First-principles data

magnesium germanium diphosphide (MgGeP₂) (#122), Se on the Mg site, substituted fraction x = 1/8 by N12-SX -> calculated largest spacing between adjacent energy levels near the Fermi level 1.716 eV, calculated occupied-unoccupied gap 1.716 eV [lab value: undoped MgGeP2 (sphalerite, F-43m): band gap 2.0 eV]
Hf2Zr3Se10 (P-1), S substituting for Se (site 3 of 5), 1 in 20 by DFT-r2SCAN (remark: doubtful: it includes the strain energy of another functional's geometry) -> substitution energy -0.4 eV